DFT results

crystal & method & remark & distance to the nearest Ru atom (at the easiest hop's saddle) [Å] & height above the clean surface's outermost atom (at the easiest hop's saddle) [Å] & Bader charge (at the easiest hop's saddle) [e] & magnitude of its Hirshfeld spin moment (at the easiest hop's saddle) [μB] \\
\hline
Cr_1 on Ru(0001) & r2SCAN+rVV10 & functionals disagree on its spin & 2.51 & 2.08 & 0.60 & 4.20 \\